DFT results

crystal & system & functional & remark & segregation energy at the most stable site, relative to a substitutional site in bulk IrAl (negative = favorable segregation) [eV] \\
\hline
tungsten atom replacing aluminum at the Σ3 [1-10](112) symmetric tilt grain boundary in IrAl of CsCl type & solute concentration at the boundary of 1 atom/0.88 nm² & PBEsol & not checked against measurements & -1.46 \\